First-principles data

Formula, Symmetry, Functional, "Resistivity times mean free path, ρλ (in the basal plane) [10⁻¹⁶ Ω m²]", "Resistivity times mean free path, ρλ (along c) [10⁻¹⁶ Ω m²]", Poisson's ratio (Hill average)
tetragonal TiAu2Zn intermetallic, P4/mmm, DFT-PBEsol, 6.418, 12.96, 0.393